According to LAK on r2SCAN geometries, an O atom (bonded to 1 In, 1 Ga and 2 Zn; 3.22 Å from the defect) at an O vacancy (charge 0; the missing O was bonded to 2 In and 2 Ga; nearest metals In at 1.6 Å, Ga at 2.0 Å, Ga at 2.4 Å, In at 2.6 Å and Zn at 2.9 Å) in a-InGaZnO4 (remark: such values missed their lab check; a learned potential made the glass) has a ¹⁷O C_Q of 2.25 MHz.